First-principles data

formula	symmetry	case	method	net magnetic moment [μB/atom]
RuCo3	P-6m2	-	LDA	0.91
CdCoOS	P4/nmm	-	LDA	0.21
CoNi3Cu2	P3m1	-	r2SCAN	0.64
PuSb (plutonium antimonide)	Fm-3m	(001) slab, 15.4 Å thin film	PBEsol	2.51
HfTiMnRu	F-43m	-	WC	0.07
CsReCl6(11-20) surface	R-3	9.3 Å thin film	PBEsol	0.25
FeCo5Al4	-	(110) surface slab, ~8 Å thick, outermost Al replaced by Ga	LDA	0.48
GdRu4Sn6(001) surface	I-42m	9.8 Å thin film	PBEsol	0.66